Calculated properties

[DFT (PBEsol)] cristobalite-type germanium dioxide in #92, (001) facet, 10.8 Å thick: IP = 8.07 eV
[hybrid DFT (HSE06)] gray antimony (Sb): calculated energy band gap = 0.00 eV; vs measured: Sb (amorphous): band gap 0.1 eV
[SevenNet-0 (machine-learned potential)] PbSnZr₂Ba₄O₁₂ in #139: atomic volume = 15.5 Å³ per atom
[HSE06@PBE] HfBa₂O₄ in #139, (001) facet, 13.5 Å thick: EA = 0.84 eV
[DFT (PBEsol)] NbTaC₂ in #166, (11-20) facet, 4.7 Å thick: vacuum work function = 4.17 eV
[PET-OMAD-S (machine-learned potential)] Cu₂ClI in #26, (010) facet, 14.0 Å thick: surface energy per unit area = 0.00 J m-2
[hybrid DFT (HSE06)] Sn₂TiS₃Se₃ in #156, Bi substituting for Sn (site 2 of 2), 1 out of 8 (remark: doubtful: the step to a band edge, which was taken from another method's bands, may not hold here): calculated energy separation between the highest filled and lowest empty states = 0.000 eV
[DFT (PBE)] cobalt aluminide (CoAl) in #59, (100) facet, 5.4 Å thick: density of states within about 0.2 eV of the Fermi energy = 0.666 states/eV per atom, electron spin polarization in an energy window around E_F = -41.53 %, maximum local spin moment = 1.186 Bohr magnetons
[DFT (PBE)] BiSbSe₃, Ti substituting for Bi in a sheet, 1 out of 4 (remark: doubtful: the moment doesn't fit the electron count, so bands are partly filled on this k-mesh): calculated widest band gap in the vicinity of the Fermi level = 0.623 eV, calculated energy separation between the highest filled and lowest empty states = 0.000 eV
[PET-OMAD-S (machine-learned potential)] Ga₂In₃P₅ in #119, (100) facet, 4.1 Å thick: surface energy per unit area = 0.63 J m-2
[DFT (r2SCAN)] CsCl-type LiHg in Pm-3m, (110) surface, 4.6 Å film: average nearest-neighbor distance ⟨d_NN⟩ = 2.896 Å, separation of the film's two opposite outermost atomic planes = 2.980 Å, shortest interatomic distance d_min = 2.896 Å
[DFT-LDA] ZnCd₃Se₄ in #156, (11-20) facet, 10.5 Å thick: IP = 5.82 eV
[DFT (r2SCAN)] In₂Ni₃Sb₂ in #12, (001) facet, 5.1 Å thick (remark: doubtful: it includes the strain energy of another functional's geometry): surface energy per unit area = 0.87 J m-2
[DFT (PBE)] ferroelectric lithium niobate in #161, (11-20) facet, 7.8 Å thick: average nearest-neighbor distance ⟨d_NN⟩ = 1.879 Å, separation of the film's two opposite outermost atomic planes = 8.140 Å, shortest interatomic distance d_min = 1.767 Å
[RPBE] AgO₄I in #121, (100) facet, 13.0 Å thick: EA = 6.12 eV
[PBE+D3(BJ)] BiSbTe₃ in #160: atomic volume = 32.5 Å³ per atom